DFT results

formula	space group	case	functional	theoretical Eg [eV]
monoclinic strontium metavanadate (SrV2O6)	#12	+2.4% biaxial strain in the (010) plane, other dimensions held	r²SCAN	3.0